According to r²SCAN+rVV10, the manganese mercury sulfide Mn3Hg13S4 [C2/m, No. 12] has a formation energy from the elements of -0.3 eV per atom.
At the r2SCAN level, Li2MnTeSe [I212121, No. 24] shows a formation energy from the elements of -1.1 eV per atom.
At the r2SCAN level, LaZnSn intermetallic [P63/mmc, No. 194] shows a formation energy from the elements of -0.8 eV per atom.
At the r2SCAN level, Pb2Bi4Sb2Te11 [R-3m] shows a formation energy from the elements of -0.3 eV per atom.
According to PBE, thortveitite-type Zn2V2O7 has a formation energy from the elements of -2.0 eV per atom.
According to r2SCAN, ScRhZn2 intermetallic [Fm-3m, No. 225] has a formation energy from the elements of -0.5 eV per atom.
At the r2SCAN level, RuBe4Si [F-43m] shows a formation energy from the elements of -0.4 eV per atom.
At the r²SCAN+rVV10 level, ordered Rb0.5Na0.5CuO2 [Pmmn, No. 59] shows a formation energy from the elements of -1.1 eV per atom.
At the PBE0 level, HeSiO2 [P-4m2] shows a formation energy from the elements of -2.0 eV per atom.
According to PBE+U, the strontium manganese oxide SrMn4O8 [I4/m, No. 87] has a formation energy from the elements of -2.0 eV per atom.
At the r2SCAN level, the lithium beryllium hydride Li3BeH5 [I4/mcm, No. 140] shows a formation energy from the elements of -0.3 eV per atom.
At the r²SCAN+rVV10 level, the rubidium palladium iodide Rb2PdI4 [P4/mmm, No. 123] shows a formation energy from the elements of -1.1 eV per atom.
At the r²SCAN+rVV10 level, YO(OH) [P21/m, No. 11] shows a formation energy from the elements of -2.9 eV per atom.
At the r2SCAN level, the sodium silver cadmium selenide NaAgCdSe2 [P3m1, No. 156] shows a formation energy from the elements of -0.7 eV per atom.
According to PBE, NiRhF6 [R-3] has a formation energy from the elements of -1.6 eV per atom.
At the r2SCAN level, the gadolinium yttrium hydride GdYH3 [Fd-3m, No. 227] shows a formation energy from the elements of -0.7 eV per atom.